First-principles data

1. Y(CO3)(OH)·H2O [P21]: r²SCAN+rVV10 formation energy per atom -1.97 eV/atom
2. LaZnNS [R3m]: DFT-HSE06 formation energy per atom -1.29 eV/atom
3. YbCuAs [P-62m]: DFT-r2SCAN formation energy per atom -0.89 eV/atom
4. RbLi5O2F2 [C222]: DFT-PBE formation energy per atom -2.13 eV/atom
5. yttrium borate [Cm], spin-restricted: DFT-r2SCAN formation energy per atom -3.29 eV/atom
6. Ta4C3O2 [R-3m]: r²SCAN+rVV10 formation energy per atom -1.31 eV/atom
7. Ba4SrTl2Bi [I4/mcm]: r²SCAN+rVV10 formation energy per atom -0.68 eV/atom
8. LaFeSiH [P4/nmm]: DFT-r2SCAN formation energy per atom -0.60 eV/atom
9. Cs2Sr4I9 [P-1]: r²SCAN+rVV10 formation energy per atom -1.82 eV/atom
10. palladium chloride [C2/c]: r²SCAN+rVV10 formation energy per atom -0.68 eV/atom [observed: PdCl2 (phase not stated): formation enthalpy = -45.4 kcal/mol (298 K)]
11. Ca12Mg7 [Im-3]: DFT-r2SCAN formation energy per atom 0.02 eV/atom
12. LiMgBO3 [P-1]: DFT-r2SCAN formation energy per atom -2.71 eV/atom